Crystal	Case	Theory	Remark	Bader charge on the attacked Zn atom [e]	q_Bader(leaving O) [e]	net Bader charge on the reacting molecule's O [e]	Bader charge on the transferred H atom [e]
amorphous-phase Zn2SiO4	reaction Zn-O + CH3OH → Zn-OCH3 + H-O of one molecule with one Zn-O bond, at one 2.11 Å bond picked as typical, with the attacked Zn bonded to 4 O, and the leaving O to 1 Si and 3 Zn at angles of 83°, 85° and 125° to the bond, in the product	r2SCAN+rVV10	a learned potential made the glass; other bonds change too	1.40	-1.50	-1.24	0.67